OH-terminated α-cristobalite SiO<sub>2</sub>(101) with 4.9 single Si-OH groups per nm², band of the O-H stretch of weakly hydrogen-bonded OH bonded to Si (one mode per cell) at the reacting site before the step O-SiMe3* + MgCp2 → O-Mg(C5H5)* + Si(C5H5)Me3 (earlier: SiMe3(NMe2) binds at O-H and loses NMe2 as HNMe2), supercell cross-section 1.6 nm²; PBEsol; bond length averaged over the stretching bonds 0.978 Å